We ran r2SCAN on ScAgTe<sub>2</sub>O<sub>8</sub> (010) (space group Cmmm) (film 10.7 angstroms in thickness) and found that its electron affinity is 5.7 eV. When the Ga4Mn2Y (1 0 1) surface (space group I4/mmm) (12.1 Å film) is calculated with r2SCAN, the magnetic moment is 1.0 μB per atom. We ran PBEsol on WTi<sub>2</sub>VC<sub>4</sub> (space group R3m) and found that its bulk modulus is 310 GPa. When Cr<sub>Au</sub> in β-Ti<sub>3</sub>Au (substitution level 1/8) is calculated with r2SCAN+rVV10, the density of states within about 0.4 eV of the Fermi level is 1.139 states/eV per atom. We ran BLYP on Au<sub>3</sub>Cu<sub>3</sub>Ga (space group P6<sub>3</sub>/m) (remark: doubtful: it includes the strain energy of another functional's geometry) and found that its formation energy is 0.1 eV per atom. We ran PBEsol on In<sub>2</sub>Cu<sub>2</sub>Sn (space group C2/c) and found that its elastic Debye temperature is 232.3 K. When Ra<sub>Rb</sub> in CsRbAgSb (space group P2<sub>1</sub>/m) (substitution level 1/8) is calculated with DD-r2SCANH (remark: doubtful: the k-mesh, or the interpolation on it, may be too coarse), the theoretical widest gap near the Fermi level is 1.407 eV, the net spin moment of the cell is 1 μB and the largest spin moment on one atom is 0.044 μB. When LiSeAsS (010) (space group Cm) (film 5.3 angstroms in thickness) is calculated with TASK, the theoretical smallest direct gap is 1.757 eV. We ran WC on the (10-10) surface of Y6RuSb2 (space group P-62m) (14.1 Å film) and found that its density of states within about 0.2 eV of the Fermi level is 0.985 states/eV per atom. We ran HSE06 on La substituting for Sr (site 2 of 2) in Sr2ZnAl3 (space group Cm) (1 in 8) and found that its density of states within about 0.4 eV of the Fermi level is 0.313 states/eV per atom. When Mg<sub>Hf</sub> in 1T-hafnium(IV) telluride (space group P-3m1) (25% Mg-doped) is calculated with rVV10, the density of states within about 0.4 eV of the Fermi level is 0.497 states/eV per atom. We ran mBEEF on Zr<sub>6</sub>C<sub>5</sub> (110) (space group C2/m) (film 14.2 angstroms in thickness) and found that its work function is 2.6 eV.